At the DFT-r2SCAN level, In2AlGaN3As in Cm (remark: doubtful: the cell and its end members may not have kept one structure) shows an energy of mixing from In2Ga2N3As and In2Al2N3As in the Cm structure of 1.347 meV/atom.
According to MACE-MPA-0 (machine-learned potential), Cd2Si2P3Bi in C2, No. 5 has a bulk modulus of 58 GPa.